r2SCAN predicts that Cu5Sb2 [Ibam] has a calculated band-gap energy of 0.00 eV.

r2SCAN gives a (100)-oriented surface of HgZn<sub>3</sub>Si<sub>4</sub>As<sub>8</sub> [P222<sub>1</sub>] a surface energy of 0.76 J m⁻².

r2SCAN gives the (211) surface of CsInH4 [Pnma] a surface energy of 0.12 J m⁻².

HSE06 predicts that ZnGaAlO<sub>4</sub> [Imma] has a net magnetic moment μ of 0.00 μB per atom.

r²SCAN, with faces that a learned potential relaxed and DFT didn't predicts that Li2SO4 [Fd-3m] has a nanoparticle formation energy ΔE<sub>f</sub> at a size of 5 nm, using slab models relaxed only with a machine-learned interatomic potential of -1.936 eV per atom.

G0W0 from r²SCAN (with r²SCAN's spin-orbit coupling added) predicts that Mg<sub>9</sub>Zn<sub>2</sub>As<sub>4</sub>Te<sub>5</sub> [R-3m] has a smallest direct bandgap in single-shot GW (G₀W₀) with spin–orbit effects of 2.08 eV and a calculated direct QP gap minus fundamental QP gap (G_0W_0, SOC included) of 0.48 eV.

r2SCAN gives Mg<sub>3</sub>Ni<sub>5</sub>Pt [R-3m] a maximum on-site magnetic moment of 0.53 μB, a magnetization of 0.17 T, an unsigned degree of spin polarisation at E<sub>F</sub> of 34 % and an energetic preference for ferromagnetism over the lowest-lying alternative ordering of 5 meV per magnetic atom.

r2SCAN predicts that a (10-1)-oriented surface of Ca<sub>2</sub>HgGa [P2<sub>1</sub>/m] (remark: on (10−1), next to Ca) has an adsorption energy ΔE<sub>ads</sub> of NH<sub>3</sub> dissociated into neighboring fragments, calculated with r2SCAN of -1.34 eV.

derived from HSE06, and from the study of doping limits (r²SCAN, against HSE06's band edges) gives Li<sub>3</sub>AgZn<sub>2</sub>Ge<sub>2</sub>O<sub>8</sub> [P-4] a Fermi energy range ΔE<sub>F</sub> between the two doping limits of 0.59 eV.

G0W0 from r²SCAN (with r²SCAN's spin-orbit coupling added) predicts that anglesite (PbSO<sub>4</sub>) [Pnma] has a smallest direct bandgap in single-shot GW (G₀W₀) with spin–orbit effects of 6.36 eV and a calculated direct QP gap minus fundamental QP gap (G_0W_0, SOC included) of 0.22 eV.

r2SCAN gives MnFe5Al2 [P-4m2] an elastic shear modulus of 36 GPa and a Young's modulus of 98 GPa.

r²SCAN+U gives Li<sub>2</sub>Ni<sub>23</sub>O<sub>24</sub> [P2/m] a maximum on-site magnetic moment of 1.67 μB, a magnetization of 0.05 T and an energetic preference for ferromagnetism over the lowest-lying alternative ordering of -103 meV per magnetic atom.